Simulation summary

Calculations on Ag2ZnGeSe4 [I-4] with HSE06 yield a calculated min. direct gap of 1.26 eV and a calculated E_gap with SO coupling of 1.22 eV.